compound  space group  case  functional  atomic volume [Å3/atom]
half-Heusler TiPtGe  -  at 6 GPa  PET-OMAD-S (machine-learned potential)  16.7
IrPd  P4/mmm, No. 123  -  PBEsol  14.2